First-principles data

- reaction RuCp2* → Ru(Cp)* + (Cp)* on Ru(10-15): harmonic transition-state theory on rev-vdW-DF2 (remark: this method missed its lab check on barriers; an adsorbate's ring lies on the surface, and has nearly left its metal; DFT didn't follow the whole path) log10 of the reverse rate constant in s⁻¹ at 300 °C, per site at unit coverages -3.1